{"compound": "NiBi4", "space_group": "P4/nbm, no. 125", "system": "(101)-oriented surface, 9.0 Å thick", "method": "GGA-PBEsol", "surface energy σ [J m⁻²]": 0.43}